Q: What does HSE06 on r²SCAN geometries give for an O atom (bonded to 1 Ga and 2 Zn; 3.48 Å from the defect) at interstitial H (charge -1; as a hydroxyl; nearest metals Zn at 2.4 Å, In at 2.5 Å, In at 2.5 Å, In at 2.6 Å and Ga at 2.9 Å) in amorphous InGaZnO4 of low density (5.53 g/cm³) (remark: such values missed their lab check; a learned potential made the glass; it may ionize in a larger cell; metals trap two of the electrons, and in HSE06 such forms are almost never as stable as charge +1; the sign means little, as η is near 1)?
A: The ¹⁷O QCC (C_Q) is 5.23 MHz.

Q: What does BEEF-vdW on rev-vdW-DF2 geometries give for an ordered monolayer of the carboxylic acid C9H18O2 (R-COOH → RCOO* + ½ H2, R = octyl) on bare (100)-oriented TiN surface (3.2 molecules per nm², 2 per cell) (remark: this kind of calculation missed its lab check; such changes were mostly too negative)?
A: The Φ_coated − Φ_uncoated is 0.28 eV.

Q: What does HISS give for Rh on Zr's site in monoclinic ZrO2 in P21/c (net spin 2 μB at charge +1 and 1 μB at charge 0) (remark: such values missed their lab check)?
A: The energy released on relaxing charge state +1 from the equilibrium geometry of charge state 0 to its own is 0.90 eV, the Huang–Rhys factor on the q = +1 potential energy surface, starting from the q = 0 structure is 21, the effective harmonic phonon energy of the q = +1 potential energy curve in the +1/0 configuration coordinate diagram is 35 meV, the energy released on relaxing charge state 0 from the equilibrium geometry of charge state +1 to its own is 1.02 eV, the Huang–Rhys factor on the q = 0 potential energy surface, starting from the q = +1 structure is 24 and the effective harmonic phonon energy of the q = 0 potential energy curve in the +1/0 configuration coordinate diagram is 37 meV.

Task: estimate the r²SCAN+rVV10 result for one Ag atom on free-standing monolayer h-BN with a six-atom hole (one ring) whose 6 rim atoms each carry one H (remark: this method missed its lab check).
Answer: binding energy at the most stable site, relative to the free atom (positive = bound) 0.37 eV, saddle-point energy for permeation relative to the free atom 0.50 eV, most favorable site energy measured from bulk silver 2.79 eV, energy at the through-sheet saddle point with respect to bulk silver 3.66 eV, energy at the most stable site relative to an adatom on the pristine sheet -0.08 eV and relative energy of the pass-through transition state (zero: adatom on pristine sheet) 0.79 eV

Task: estimate the PBEsol ΔSCF on HSE06 geometries result for an added O atom (bonded to 1 H at 0.99 Å, 1 Ga at 1.95 Å and 1 In at 2.25 Å; 4.9 Å into the In0.5Ga0.5As from the interface) at O on As's site with added H (charge 0; 4.4 Å into the In0.5Ga0.5As from the interface) in a stack of As-terminated In0.5Ga0.5As(001)/Al2O3 heterostructure (remark: atoms' shifts narrowly missed their lab check; one small model of the interface; the alloy is an ordered stand-in; includes this model's interface dipole).
Answer: O 1s BE shift (reference: mean peak position inside the amorphous Al2O3, defect absent) -1.40 eV, O 1s initial-state shift with respect to the average binding energy in the interior of the amorphous Al2O3 without the defect -0.01 eV and screening contribution to the O 1s binding-energy shift with respect to the average inside the a-Al2O3 without the defect -1.39 eV

Task: estimate the rev-vdW-DF2 result for outward H diffusion at Rh(100) (1.7 H atoms/nm², from its most stable site 2.15 to 4.3 Å deep to that up to 2.15 Å deep).
Answer: overall electronic energy barrier (w/o ZPVE) 0.46 eV, zero-point energy correction to the barrier 0.08 eV and prefactor of the rate constant at 300 °C 6.1e+12 s⁻¹

Task: estimate the r²SCAN with HSE06 band edges result for molybdenum at an interstitial site (Mo_i) in 4H-silicon carbide (remark: a lower state may be missing; less sure for a partly filled d or f shell; a charge may not be stable; an unsure finite-size correction; the host's gap may be too narrow).
Answer: E(4+/3+) - E_VBM 0.02 eV and E_CBM - E(4+/3+) 3.12 eV

Q: What does rev-vdW-DF2 give for SiI3N(CH3)2 adsorbed on Si-terminated hexagonal MoSi2(10-11) (remark: this method missed its lab check on binding energies)?
A: The harmonic free energy of adsorption at 10 Pa and 200 °C is 0.60 eV, the harmonic free energy of adsorption at 10 Pa and 300 °C is 0.90 eV and the harmonic free energy of adsorption at 10 Pa and 400 °C is 1.18 eV.

Task: estimate the rev-vdW-DF2 result for ferromagnetic Ni(111) with one Ni atom at a depth of 4.0 Å replaced by O (O relaxes off the site) (remark: this method missed its lab check on pure metals).
Answer: formation energy of substitutional O from gaseous H2O, yielding H2 gas and ferromagnetic bulk Ni 3.00 eV

Q: What does transition-state theory on CCSD(T)//PBE0-D3(BJ) give for the gas-phase reaction SiMe3Cl + NH3 → SiMe2Cl(NH2) + CH4 (remark: not checked against measurements; the barrier from the reactants' complex may be much higher)?
A: The common logarithm of the pseudo-unimolecular rate constant in s⁻¹ at 200 °C with the co-reactant at 100 Pa is -23.5, the common logarithm of the pseudo-unimolecular rate constant in s⁻¹ at 300 °C with the co-reactant at 100 Pa is -19.0 and the common logarithm of the pseudo-unimolecular rate constant in s⁻¹ at 400 °C with the co-reactant at 100 Pa is -15.7.

Task: estimate the PBE0-D3(BJ)//ωB97X-D3(BJ) result for gaseous OsOCl⁺ (triplet, cation of: chlorooxoosmium) (remark: a ground state's spin is unsure).
Answer: electronic energy of the quintet relative to the triplet 0.32 eV

Task: estimate the RPBE-D3//r²SCAN+rVV10 result for O2 adsorbed on the amorphous HfO2 surface carrying 6.7 OH per square nanometre (coverage 0.84 per nm², intact) (remark: not checked against measurements; one small patch, and a learned potential made the glass).
Answer: binding energy to the surface (negative if bound) -0.16 eV

Q: What does rev-vdW-DF2 give for the reaction Me-amd* + HI* → HMe-amd* + I* on Ru(0001) (HMe-amd: N,N'-dimethylacetamidine, Me-amd: N,N'-dimethylacetamidinate) (remark: this method missed its lab check)?
A: The activation energy relative to the separately adsorbed reactants is 0.17 eV.

Q: What does HSE06 on r²SCAN geometries give for an In atom (bonded to 5 O; to 6 O without the defect; 3.65 Å from the defect) at interstitial H (charge -1; as a hydroxyl; nearest metals Zn at 2.6 Å, In at 2.7 Å, In at 2.7 Å, In at 2.8 Å and Zn at 3.0 Å) in amorphous multicomponent oxide with In, Ga and Zn cations in a mole ratio of 2:1:2 (remark: such values missed their lab check, which had only other elements; a learned potential made the glass; metals trap two of the electrons, and in HSE06 such forms are almost never as stable as charge +1; includes a lasting rearrangement of the glass)?
A: The quadrupole coupling constant C_Q of ¹¹⁵In is 103 MHz.

Q: What does PBE0-D3(BJ) on r²SCAN+rVV10 geometries give for one HCl molecule in threefold-coordinated (sp²) amorphous BN (at one cell's lowest site, centred 3.07 Å from the nearest atom of the undisturbed glass, closest contact H to N 1.77 Å) (remark: not checked against measurements; the glass is a bond-switching model; for the intact gas, which may also react with the glass)?
A: The insertion energy (from the gas phase, negative when bound) is -0.52 eV.

Q: What does DFT (r2SCAN) give for an O atom (neighbours Ga at 1.85 Å (which has 3 O), Zn at 1.96 Å (4 O), Zn at 2.02 Å (4 O); 2.94 Å from the defect) at an O vacancy (charge +1; the missing O was bonded to 1 Ga and 2 Zn; nearest metals Ga at 1.7 Å, Zn at 1.9 Å, Zn at 2.3 Å, Zn at 3.3 Å and Zn at 3.6 Å) in amorphous oxide of Ga and Zn in the atomic ratio 1:5 (remark: not checked against measurements; a learned potential made the glass; the structure isn't a minimum in HSE06; this form is never the stable one in HSE06)?
A: The isotropic component of the ¹⁷O hyperfine tensor is -35.8 MHz, the smallest-magnitude principal component of the oxygen-17 hyperfine interaction is -25.7 MHz, the ¹⁷O hyperfine coupling Ayy (intermediate-magnitude principal value) is -25.9 MHz and the ¹⁷O hyperfine principal value (largest in magnitude) is -55.9 MHz.

Q: What does transition-state theory on ωB97M-V//r²SCAN+rVV10 give for the reaction O-H* + Si2Cl6 → O-Si(SiCl3)Cl2* + HCl at a full inhibitor layer of (dimethylamino)trimethylsilane (bound by SiMe3(NMe2) + H* → SiC3H9* + C2H7N; 0.7 per nm²) on methylated amorphous SiO2 as a model for SiOCH, with 2.8 Si–CH3 nm⁻² and 1.4 OH nm⁻² (1.45 nm² cell, gas at 10 Pa) (remark: not checked against measurements; one patch of a glass that a learned potential made; the slab may have a lower form; with estimated vibrations)?
A: The Arrhenius activation energy at 400 °C, relative to the adsorbed state is 1.33 eV, the log10 of the rate constant from the adsorbed state in s⁻¹ at 400 °C is 1.6, the decadic logarithm of the reverse reaction rate constant, k in s⁻¹, at 400 °C is 1.8, the Arrhenius activation energy for product desorption into the gas phase at 400 °C is 0.21 eV, the 400 °C desorption rate constant of the gaseous product, as log10(k/s⁻¹) is 12.9 and the log10 of the probability of reaction per gas-surface collision at 400 °C is -12.0.

Q: What does harmonic transition-state theory on r²SCAN+rVV10//rev-vdW-DF2 give for the reaction Ni(iPr-amd)* + H* → Ni* + HiPr-amd* on Ni-terminated δ-Ni2Si(100) (axes b < a < c) (HiPr-amd: N,N'-diisopropylacetamidine, iPr-amd: N,N'-diisopropylacetamidinate) (remark: the same calculation in rev-vdW-DF2 missed its lab check on barriers; the saddle is only one stage's, and another may be higher; DFT didn't follow the whole path)?
A: The log₁₀(k1/s⁻¹), forward step, per site with θ = 1 for each adsorbed reactant, T = 200 °C is 2.0, the log₁₀(k1/s⁻¹), forward step, per site with θ = 1 for each adsorbed reactant, T = 300 °C is 4.1, the log₁₀(k1/s⁻¹), forward step, per site with θ = 1 for each adsorbed reactant, T = 400 °C is 5.5 and the log10 of the site-normalized backward rate constant in s⁻¹ at unit coverages, 300 °C is 6.9.

Task: estimate the ωB97X-D3(BJ) result for gaseous Mo(CO)(N2)⁻ (quartet, anion of: carbonyl(dinitrogen)molybdenum) (remark: a ground state's spin is unsure).
Answer: zero-point energy correction 0.392 eV, harmonic frequency of the softest vibrational mode 50 cm-1 and max. harmonic vib. freq. 1968 cm-1

Q: What does r²SCAN-D4//ωB97X-D3(BJ) give for gaseous GaH(NEtMe) (name: (ethylmethylamido)hydridogallium) (remark: not checked against measurements)?
A: The VIE is 7.63 eV, the IP_ad is 6.37 eV, the electron affinity (vertical) is 0.66 eV, the EA_ad is 1.25 eV and the vertical photodetachment energy of the anion is 1.59 eV.

Q: What does DD-PBE0 on HSE06 geometries give for interstitial Ni in wurtzite GaN in P63mc (charge +2, spin 1, about C3v symmetry, nucleus: Ga with 4 N at 1.84 to 2.06 Å and 1 Ni at 2.29 Å, 2.29 Å from the atom with the most spin, mean of 3 alike)?
A: The ⁶⁹Ga quadrupolar coupling constant CQ is -52.1 MHz and the integrated spin magnetization in the atom's Voronoi volume is -0.005 electrons.

Task: estimate the RPBE//rev-vdW-DF2 result for adsorbed CH3CH(CH3)NCHCHNC(CH)CH3 on Al/Ni-terminated NiAl(110) (remark: the same calculation in rev-vdW-DF2 missed its lab check).
Answer: ΔE_form with CH4, NH3 and H2 gases as the energy reference 11.03 eV

Q: What does harmonic transition-state theory on rev-vdW-DF2 give for O2* → 2 O* on CH2CHCH2-precovered Ir(111) (1.9 CH2CHCH2/nm²) (1.03 nm² cell) (remark: this method missed its lab check on clean surfaces' barriers)?
A: The log10 of the forward rate constant in s⁻¹ at 200 °C is 12.2, the log10 of the forward rate constant in s⁻¹ at 300 °C is 12.4, the log10 of the forward rate constant in s⁻¹ at 400 °C is 12.5 and the log10 of the site-normalized backward rate constant in s⁻¹ at unit coverages, 300 °C is -6.5.

Task: estimate the RPBE//rev-vdW-DF2 result for *Al(N(CH3)2)2(Me-amd) → *Al(N(CH3)2)2 + *Me-amd over CoAl(110) (Al/Co-terminated) (Me-amd: N,N'-dimethylacetamidinate) (remark: the program warned about an electronic state).
Answer: ETS − E(gas-phase reactant) 0.67 eV

Q: What does harmonic transition-state theory on rev-vdW-DF2 give for the reaction AlCl* + H* → Al* + HCl* on Al-terminated Al3Ta(110) (remark: this method missed its lab check on barriers; probably too high; only an estimate, as no saddle converged)?
A: The log₁₀(k1/s⁻¹), forward step, per site with θ = 1 for each adsorbed reactant, T = 200 °C is 2.7, the log₁₀(k1/s⁻¹), forward step, per site with θ = 1 for each adsorbed reactant, T = 300 °C is 4.8, the log₁₀(k1/s⁻¹), forward step, per site with θ = 1 for each adsorbed reactant, T = 400 °C is 6.4 and the log10 of the site-normalized backward rate constant in s⁻¹ at unit coverages, 300 °C is 12.4.

Q: What does LDA on rescaled PBEsol geometries give for the step along [001] on the (110) surface of Mo in Im-3m (unreconstructed, one layer high, from the vicinal (310) surface with terraces 4.4 Å wide) (remark: such dipoles came out smaller than the few measured ones)?
A: The step dipole moment per repeat unit (positive when it reduces the work function) is 0.277 D.

Q: What does CCSD(T)//ωB97X-D3(BJ) give for the gas-phase dissociative electron attachment e⁻ + GeMe3F → GeMe3⁻ + F (remark: not checked against measurements)?
A: The 0 K thermochemical limit for the reaction is 4.57 eV.

Q: What does r²SCAN+rVV10 give for the reaction Si-Si + H2O → Si-OH + H-Si of one molecule with one Si-Si bond in amorphous SiOₓ with x = 1.5 (modelled as Si44O66) (at one 2.42 Å bond picked for a low transition state and for a low product, with the attacked Si bonded to 2 O and 2 Si, and the leaving Si to 2 O and 2 Si at angles of 102°, 111° and 117° to the bond) (remark: this method missed its lab check on reaction energies; the glass is a bond-switching model)?
A: The reaction Gibbs energy at 25 °C and 1 bar partial pressure of each gas is -0.99 eV, the reaction Gibbs energy at 400 °C and 1 bar partial pressure of each gas is -0.35 eV and the reaction Gibbs energy at 900 °C and 1 bar partial pressure of each gas is 0.46 eV.

Q: What does ωB97M-V//ωB97X-D3(BJ) give for gaseous CoH2F (name: fluorodihydridocobalt) (remark: a ground state's spin is unsure; a species has a lower, rearranged form; spin-contaminated)?
A: The Co(3d) character of the hole left by vertical ionisation is 92 %, the F(2p) character of the hole left by vertical ionisation is 7 % and the RMS radius of the vertically ionized orbital is 0.8 Å.

Q: What does DD-RSH-CAM give for a germanium atom occupying an yttrium lattice site (GeY) in beta-yttrium fluoride (remark: this method missed its lab check on levels)?
A: The zero-phonon line (ZPL) for hole capture at q = -2 is 10.79 eV, the Franck–Condon relaxation energy on hole trapping by the -2 charge state is 2.06 eV, the avg. phonon energy (h⁺ capture at q = -2) is 40 meV, the lower limit on the Huang–Rhys factor for hole capture by a center of charge -2 is 52.1, the ΔEb (classical, nonradiative hole capture, q = -2) is 9.23 eV and the vertical emission energy for radiative hole capture by the -2 state is 8.73 eV.

Task: estimate the HSE06 + transition-state theory with r²SCAN prefactors result for H interstitial in amorphous In-Zn-O (In:Zn = 5:1) (mean over samples) (remark: a learned potential made the glass; the activation energy is too high, to judge by measurements).
Answer: lg(D / cm² s⁻¹) at 100 °C, Fermi level at EC, with trapping at charge -1 -17.3, lg(D / cm² s⁻¹) at 200 °C, Fermi level at EC, with trapping at charge -1 -14.0, lg(D / cm² s⁻¹) at 300 °C, Fermi level at EC, with trapping at charge -1 -11.8 and lg(D / cm² s⁻¹) at 400 °C, Fermi level at EC, with trapping at charge -1 -10.3

Task: estimate the rev-vdW-DF2 result for the band of the wag of PH2 bonded to Ge (one mode per cell) at the reacting site after the step PH3(g) → PH2* + H* (at the two atoms of one dimer (bare Ge and bare Ge)) on clean Si(001)-2×1 (2.4 nm² cell) (remark: the product may have lower forms).
Answer: harmonic normal-mode frequency 630 cm-1